Simulation summary

1. clean Ru(0001) surface, reaction Ru(dmbd)(CO)3 → Ru(dmbd)(CO)2* + CO* (Ru(dmbd)(CO)3 = tricarbonyl(2,3-dimethylbutadiene)ruthenium) at a full inhibitor layer of ethanol (bound by EtOH → C2H5O* + ½ H2; 5.7 per nm²), less one molecule per cell,, 1.57 nm² cell: rev-vdW-DF2//r2SCAN+rVV10 (remark: not checked against measurements; the inhibitors move aside, over an unknown barrier) reaction energy (from the separated reactants to the adsorbed products) -1.55 eV